Calculated properties

We ran GGA-PBEsol on a neutral Ge vacancy (V_Ge) in HfGeO4 (hafnium germanate) [I4_1/a] (simulation box of 24 atoms) and found that its cell spin magnetic moment is 4 Bohr magnetons and its maximum local spin moment is 0.588 Bohr magnetons.

When a F-for-O substitution (F_O) in Li2PdO2 [Immm] (substitution level 1/18) is calculated with GGA-PBEsol, the cell spin magnetic moment is 1 Bohr magnetons and the maximum local spin moment is 0.294 Bohr magnetons.

We ran GGA-PBEsol on a neutral Mo vacancy (V_Mo) in MoPO5 [P4/n] (simulation box of 28 atoms) and found that its cell spin magnetic moment is 1.999 Bohr magnetons.

When a Hg-for-Li substitution (Hg_Li) in Li3PO4 (lithium phosphate) [P-43n] (substitution level 1/12) is calculated with r²SCAN, the cell spin magnetic moment is 1 Bohr magnetons and the maximum local spin moment is 0.421 Bohr magnetons.

We ran r²SCAN on a Ta-for-Zr substitution (Ta_Zr) in t-zirconium dioxide (25% Ta-doped) and found that its cell spin magnetic moment is 1 Bohr magnetons and its maximum local spin moment is 0.701 Bohr magnetons.

When a neutral Zn vacancy (site 1 of 6) in Zn2SSe [Cm] (36-atom cell) is calculated with PBE+rVV10L, the cell spin magnetic moment is 0.013 Bohr magnetons and the maximum local spin moment is 0.003 Bohr magnetons.

We ran revPBE on a neutral Ga antisite on the P site (Ga_P) (next to 3 Al and 1 Ga) in ordered In0.25Ga0.25Al0.5P [R3m] (simulation box of 32 atoms) (remark: doubtful) and found that its cell spin magnetic moment is 0.113 Bohr magnetons and its maximum local spin moment is 0.014 Bohr magnetons.

We ran GGA-PBE on a neutral Si vacancy (V_Si) in SiO2 (silica) [I4/mcm] (simulation box of 24 atoms) and found that its cell spin magnetic moment is 4 Bohr magnetons and its maximum local spin moment is 0.966 Bohr magnetons.

When a neutral Ba vacancy in BaAuInAs2 [P3m1] (30-atom cell) is calculated with PBE+D3(BJ), the cell spin magnetic moment is 0.001 Bohr magnetons and the maximum local spin moment is 0.000 Bohr magnetons.

We ran GGA-PBEsol on a neutral In vacancy (site 2 of 2) in ZnIn2Te4 [I-4] (35-atom cell) and found that its cell spin magnetic moment is 1 Bohr magnetons and its maximum local spin moment is 0.185 Bohr magnetons.

When a neutral Sb vacancy (V_Sb) (site 6 of 8) in ordered In0.375Ga0.625Sb [Pm] (simulation box of 32 atoms) is calculated with HSE (remark: doubtful), the cell spin magnetic moment is 1 Bohr magnetons.

We ran GGA-PBE on a neutral O vacancy (V_O) (next to 1 Mo) in ordered W0.5Mo0.5O3 [P4mm] (simulation box of 32 atoms) (remark: doubtful) and found that its cell spin magnetic moment is 0.444 Bohr magnetons and its maximum local spin moment is 0.187 Bohr magnetons.